Computed values

transition-state theory on r2SCAN+rVV10 gives the reaction O-H* + Hf(NMe2)4 → O-Hf(NMe2)3* + HNMe2 (Hf(NMe2)4 = tetrakis(dimethylamido)hafnium) at a full inhibitor layer of butylphosphonic acid (bound by BuPO3H2 → PC4H10O3* + H*; 2.8 per nm²), less one molecule per cell, on wurtzite CoO(0001) with 5.7 bridging OH per nm² (a model of native cobalt oxide) (at a gas pressure of 10 Pa, in a 1.40 nm² simulation cell) (remark: not checked against measurements; a product has no bond to the surface, and might desorb; with estimated vibrations) an Arrhenius-form activation energy for release of the gaseous product from the surface at 250 °C of 0.49 eV, a log10 of the pre-exponential factor for product desorption in s⁻¹ at 250 °C of 16.8 and a log10 k in s⁻¹ for the product desorption step at 250 °C of 12.1.

optB88-vdW//r2SCAN+rVV10 gives the reaction Ru(tmm)(CO)3 → C7H5O3Ru* + H* (by C-H scission, on the surface's metal atoms; Ru(tmm)(CO)3 = tricarbonyl(trimethylenemethane)ruthenium) at a full inhibitor layer of (dimethylamino)trimethylsilane (bound by SiMe3(NMe2) → SiC3H9* + C2H6N*; 1.1 per nm²) on Ru(0001)-(2×2)-O (0.25 ML, hcp sites) (surface cell area 1.76 nm²) (remark: not checked against measurements; the inhibitors move aside, over an unknown barrier) an energy of the transition state with respect to the separated reactants of -0.63 eV, an energy barrier with respect to the adsorbed state of 0.74 eV and a change in transition-state energy on inhibition, inhibited minus uninhibited, most favourable site on each surface of 0.73 eV.

transition-state theory on optB88-vdW//r2SCAN+rVV10 predicts that MoCl5 adsorbed on a full inhibitor layer of butanal (bound by butanal → C4H7O* + ½ H2; 6.1 per nm²) on bare Co(0001) slab (at a gas pressure of 10 Pa, in a 1.47 nm² simulation cell) (remark: not checked against measurements; the adsorbed precursor is ionized, so this holds only at about one per cell; with estimated vibrations) has a log10(equilibrium coverage) of the molecularly adsorbed species at 400 °C, as a fraction of sites and with reactions neglected of -5.8.

optB88-vdW//r2SCAN+rVV10 gives the reaction [C4H9S]* + MoCl5 → Cl* + [C4H9S]MoCl4 at a full inhibitor layer of butanethiol (bound by BuSH → C4H9S* + ½ H2; 5.3 per nm²) on W(110)-(2×1)-O (0.5 ML, threefold hollow sites) (surface cell area 1.70 nm²) (remark: not checked against measurements; a higher saddle may lie on the way; an inhibitor lifts off the surface, over an unknown barrier; from a constrained structure, not a true saddle) an energy of the transition state with respect to the separated reactants of 0.30 eV.

rev-vdW-DF2//r2SCAN+rVV10 gives the reaction O-H* + Y(MeCp)3 → O-Y(MeCp)2* + MeCpH (Y(MeCp)3 = tris(methylcyclopentadienyl)yttrium) at a full inhibitor layer of butanethiol (bound by BuSH + OH* → C4H9S* + H2O; 3.3 per nm²) on non-crystalline HfO2 with 6.7 surface OH groups per square nanometer (surface cell area 1.19 nm²) (remark: not checked against measurements; a surface atom is drawn up, over an unknown barrier; one patch of a glass that a learned potential made; the separated products may be too high) a ΔEr for non-interacting reactants going to non-interacting products of 0.27 eV.

transition-state theory on r2SCAN+rVV10 predicts that the reaction MoCl5 → MoCl4* + Cl* at a full inhibitor layer of iodoethane (bound by EtI → C2H5* + I*; 1.7 per nm²) on clean TiN(100) surface (at a gas pressure of 10 Pa, in a 1.78 nm² simulation cell) (remark: not checked against measurements; its electronic state is in doubt; the inhibitors move aside, over an unknown barrier; the product can fall back, so it assumes a further step that takes 1 s; with estimated vibrations) has a log10 of the net rate per site in s⁻¹ at 250 °C, ignoring competing reactions of -1.5, a log10 of the net rate per site in s⁻¹ at 400 °C, ignoring competing reactions of -1.1 and a log10 of the net rate per site in s⁻¹ at 550 °C, ignoring competing reactions of -0.8.

transition-state theory on HSE06-D3(BJ)//r2SCAN+rVV10 gives the reaction Mo(NtBu)2(NMe2)* + H2 → MoH(NtBu)(NHtBu)(NMe2)* on amorphous WO3 with 4.1 OH per nm² (a model of tungsten's native oxide), carrying the product of O-H* + Mo(NtBu)2(NMe2)2 → O-Mo(NtBu)2(NMe2)* + HNMe2 (at a gas pressure of 10 Pa, in a 1.46 nm² simulation cell) (remark: not checked against measurements; one patch of a glass that a learned potential made; the precursor's own reaction is doubtful; the product can fall back, so it assumes a further step that takes 1 s; with estimated vibrations) a log10 of the net rate per site in s⁻¹ at 150 °C, ignoring competing reactions of -16.9, a log10 of the net rate per site in s⁻¹ at 250 °C, ignoring competing reactions of -13.2, a log10 of the net rate per site in s⁻¹ at 350 °C, ignoring competing reactions of -10.7 and a log10 of the net rate per site in s⁻¹ at 450 °C, ignoring competing reactions of -10.1.

rev-vdW-DF2//r2SCAN+rVV10 predicts that tetrakis(dimethylamido)hafnium adsorbed on a full inhibitor layer of butanethiol (bound by BuSH → C4H9S* + H*; 2.5 per nm²), less one molecule per cell, on clean TiC(100) surface (surface cell area 1.21 nm²) (remark: not checked against measurements; crowded by its periodic images) has an energy of molecular adsorption, with negative values meaning bound of -1.71 eV.

r2SCAN+rVV10 predicts that the reaction O-H* + RuO4 → O-RuO3(OH)* on hydroxylated rutile SnO2(110), with 4.7 terminal OH and 4.7 bridging OH per nm² (surface cell area 1.29 nm²) (remark: this method missed its lab check on barriers; sensitive to the slab's thickness) has an energy barrier with respect to the adsorbed state of 1.00 eV and an energy of the transition state with respect to the separated reactants of 0.51 eV.

HSE06-D3(BJ)//r2SCAN+rVV10 predicts that the reaction [C7H5O2]* + MoCl5 → Cl* + [C7H5O2]MoCl4* at a full inhibitor layer of benzoic acid (bound by PhCOOH + OH* → C7H5O2* + H2O; 4.5 per nm²) on non-crystalline Al2O3 with 7.2 surface OH groups per square nanometer (surface cell area 1.11 nm²) (remark: not checked against measurements; from a constrained structure, not a true saddle; one patch of a glass that a learned potential made; the slab has a lower form) has an energy of the transition state with respect to the separated reactants of 3.45 eV.

transition-state theory on rev-vdW-DF2//r2SCAN+rVV10 predicts that the reaction O-H* + Ru(cymene)(chd) → O-Ru(cymene)(chd·H)* (Ru(cymene)(chd) = (1,3-cyclohexadiene)(p-cymene)ruthenium) on amorphous MoO3 with 4.1 OH/nm² (model of the native oxide on Mo) (at a gas pressure of 10 Pa, in a 1.46 nm² simulation cell) (remark: this method missed its lab check on sticking probabilities; a lower path may exist; an upper limit; from a constrained structure, not a true saddle; one patch of a glass that a learned potential made; the product can fall back, so it assumes a further step that takes 1 s; with estimated vibrations) has a log10 of the net rate per site in s⁻¹ at 150 °C, ignoring competing reactions of -6.9, a log10 of the net rate per site in s⁻¹ at 250 °C, ignoring competing reactions of -6.8, a log10 of the net rate per site in s⁻¹ at 350 °C, ignoring competing reactions of -8.1 and a log10 of the net rate per site in s⁻¹ at 450 °C, ignoring competing reactions of -9.1.

r2SCAN+rVV10 predicts that the reaction Ru(EtCp)2 → C14H17Ru* + H* (by C-H scission; Ru(EtCp)2 = bis(ethylcyclopentadienyl)ruthenium) at a full inhibitor layer of 1,2,4-triazole (bound by triazole → C2H2N3* + ½ H2; 5.4 per nm²) on bare Cu(111) slab (surface cell area 1.48 nm²) (remark: not checked against measurements; a lower path may exist; the inhibitors move aside, over an unknown barrier) has an energy of the transition state with respect to the separated reactants of 1.20 eV, an energy barrier with respect to the adsorbed state of 1.96 eV and a change in transition-state energy on inhibition, inhibited minus uninhibited, most favourable site on each surface of 1.24 eV.

optB88-vdW//r2SCAN+rVV10 gives bis(cyclopentadienyl)ruthenium adsorbed on hydroxylated wurtzite ZnO(0001), with 5.6 bridging OH per nm² (1.08 nm² cell) (remark: not checked against measurements; the polar slab has an unscreened field) an energy of molecular adsorption, with negative values meaning bound of -0.79 eV.

rev-vdW-DF2//r2SCAN+rVV10 gives the reaction [C8H18O3P]* + Ru(tmm)(CO)3 → [C8H18O3P]Ru(tmm)(CO)2* + CO (Ru(tmm)(CO)3 = tricarbonyl(trimethylenemethane)ruthenium) at a full inhibitor layer of octylphosphonic acid (bound by OctPO3H2 + NH2* → PC8H18O3* + NH3; 4.3 per nm²), less one molecule per cell, on amorphous Si3N4 surface with 4.3 NH2 nm⁻² and 4.3 NH nm⁻² (surface cell area 1.16 nm²) (remark: not checked against measurements; a lower path may exist; a structure isn't fully relaxed; energies may be too low, as the slab itself rearranged; from a constrained structure, not a true saddle; its edge-sharing tetrahedra may be unusually reactive; one patch of a glass that a learned potential made; the reference layer relaxed to a lower form; the slab has a lower form) an energy of the transition state with respect to the separated reactants of 4.69 eV and an energy barrier with respect to the adsorbed state of 5.33 eV.

rev-vdW-DF2//r2SCAN+rVV10 gives the reaction MoO2Cl2 → MoO2Cl2* (between the inhibitors) at a full inhibitor layer of CF3C2H4SH (bound by CF3C2H4SH → C3H4SF3* + ½ H2; 5.9 per nm²) on bare Mo(110) (1.54 nm² cell) (remark: not checked against measurements; other bonds change too; the inhibitors move aside, over an unknown barrier) an adsorbed-product state energy with respect to the isolated reactants of -1.88 eV.

transition-state theory on r2SCAN+rVV10 predicts that the reaction Mo(NtBu)2(NMe2)2 → Mo(NtBu)2(NMe2)* + NMe2* (Mo(NtBu)2(NMe2)2 = bis(tert-butylimido)bis(dimethylamido)molybdenum) on disordered RuO2 layer on Ru(0001), with 3.8 OH per nm² (a model of ruthenium's native oxide) (1.57 nm² cell, gas at 10 Pa) (remark: this method missed its lab check on sticking probabilities; a structure isn't fully relaxed; includes a change of the surface's moments; one patch of a glass that a learned potential made; the product can fall back, so it assumes a further step that takes 1 s; with estimated vibrations) has a log10 of the net rate per site in s⁻¹ at 150 °C, ignoring competing reactions of -8.6, a log10 of the net rate per site in s⁻¹ at 250 °C, ignoring competing reactions of -4.6, a log10 of the net rate per site in s⁻¹ at 350 °C, ignoring competing reactions of -3.0 and a log10 of the net rate per site in s⁻¹ at 450 °C, ignoring competing reactions of -2.6.